First-principles data

Vanadium (V, which isn't a vacancy) on In's site in bixbyite In2O3 (Ia-3) (on the In site with 6 O neighbours at a mean 2.19 Å, net spin 0 μB at charge +2 and 1 μB at charge +1) was studied in r2SCAN meta-GGA (remark: such values missed their lab check), where its Franck–Condon relaxation energy in charge state +2 after a vertical transition from charge state +1 equals 0.81 eV, its S (q = +2, from the q = +1 geometry) equals 19, its accepting-mode phonon energy ħΩ for charge state +2, along the +2/+1 configuration coordinate equals 37 meV and its accepting-mode phonon energy ħΩ for charge state +1, along the +2/+1 configuration coordinate equals 36 meV.
A selenium substitutional on oxygen (Se_O) in α-Al₂O₃ (R3̄c, no. 167) (N↑ − N↓ equivalent to 0 μB at q = +4 and 1 μB at q = +3) was studied in HSE06 hybrid DFT (remark: it has rearranged away from the named sites; one charge is never the lowest (negative U); an unsure charge correction; such values missed their lab check), where its Franck–Condon relaxation energy in charge state +4 after a vertical transition from charge state +3 equals 2.11 eV, its S (q = +4, from the q = +3 geometry) equals 45, its accepting-mode phonon energy ħΩ for charge state +4, along the +4/+3 configuration coordinate equals 42 meV, its Franck–Condon relaxation energy in charge state +3 after a vertical transition from charge state +4 equals 2.02 eV, its S (q = +3, from the q = +4 geometry) equals 48 and its accepting-mode phonon energy ħΩ for charge state +3, along the +4/+3 configuration coordinate equals 36 meV.
Within HSE06 hybrid DFT, a vacancy of Ga next to interstitial H in InGaZnO4 (P2/m) (with its cations ordered, net spin 1 μB at charge -1 and 0 μB at charge -2) (remark: one charge is never the lowest (negative U); such values missed their lab check) is found to have a Franck–Condon relaxation energy in charge state -1 after a vertical transition from charge state -2 of 0.74 eV, a S (q = -1, from the q = -2 geometry) of 26, an accepting-mode phonon energy ħΩ for charge state -1, along the -1/-2 configuration coordinate of 21 meV, a Franck–Condon relaxation energy in charge state -2 after a vertical transition from charge state -1 of 1.16 eV, a S (q = -2, from the q = -1 geometry) of 36 and an accepting-mode phonon energy ħΩ for charge state -2, along the -1/-2 configuration coordinate of 28 meV.
Within HISS, Zn on Si's site next to interstitial Fe in diamond cubic Si (Fd-3m) (net spin 4 μB at charge 0 and 3 μB at charge -1) (remark: such values missed their lab check) is found to have a Franck–Condon relaxation energy in charge state 0 after a vertical transition from charge state -1 of 0.10 eV, a S (q = 0, from the q = -1 geometry) of 4.9, an accepting-mode phonon energy ħΩ for charge state 0, along the 0/-1 configuration coordinate of 20 meV, a Franck–Condon relaxation energy in charge state -1 after a vertical transition from charge state 0 of 0.10 eV, a S (q = -1, from the q = 0 geometry) of 4.9 and an accepting-mode phonon energy ħΩ for charge state -1, along the 0/-1 configuration coordinate of 21 meV.
Within DD-r2SCAN, the nitrogen interstitial paired with the hydrogen interstitial (Nᵢ–Hᵢ) in monoclinic HfO₂ (P2₁/c, no. 14) (total spin moment of 0 μB in the +2 charge state and 1 μB in the +1 charge state, with a metastable structure in the +2 charge state) (remark: a lower electronic state was found; one charge is never the lowest (negative U); such values missed their lab check) is found to have a Franck–Condon relaxation energy in charge state +2 after a vertical transition from charge state +1 of 2.28 eV.
A fluorine substitutional on oxygen (F_O) in α-quartz SiO₂ (total spin moment of 1 μB in the 0 charge state and 0 μB in the -1 charge state, with a metastable structure in the 0 charge state) was studied in r2SCAN meta-GGA (remark: one charge is never the lowest (negative U); it has rearranged away from the named sites; such values missed their lab check), where its Franck–Condon relaxation energy in charge state 0 after a vertical transition from charge state -1 equals 2.60 eV and its Franck–Condon relaxation energy in charge state -1 after a vertical transition from charge state 0 equals 2.94 eV.
A substitutional iron dopant (Fe_C) in diamond (C) (N↑ − N↓ equivalent to 1 μB at q = +1 and 0 μB at q = 0) was studied in DD-r2SCAN (remark: such values missed their lab check), where its Franck–Condon relaxation energy in charge state +1 after a vertical transition from charge state 0 equals 0.07 eV, its S (q = +1, from the q = 0 geometry) equals 0.57, its accepting-mode phonon energy ħΩ for charge state +1, along the +1/0 configuration coordinate equals 118 meV, its Franck–Condon relaxation energy in charge state 0 after a vertical transition from charge state +1 equals 0.07 eV, its S (q = 0, from the q = +1 geometry) equals 0.58 and its accepting-mode phonon energy ħΩ for charge state 0, along the +1/0 configuration coordinate equals 122 meV.
Interstitial H in wurtzite GaN (P63mc) (net spin 1 μB at charge 0 and 0 μB at charge -1) was studied in DD-r2SCAN (remark: one charge is never the lowest (negative U); such values missed their lab check), where its Franck–Condon relaxation energy in charge state 0 after a vertical transition from charge state -1 equals 0.92 eV, its S (q = 0, from the q = -1 geometry) equals 23, its accepting-mode phonon energy ħΩ for charge state 0, along the 0/-1 configuration coordinate equals 37 meV, its Franck–Condon relaxation energy in charge state -1 after a vertical transition from charge state 0 equals 1.12 eV, its S (q = -1, from the q = 0 geometry) equals 24 and its accepting-mode phonon energy ħΩ for charge state -1, along the 0/-1 configuration coordinate equals 43 meV.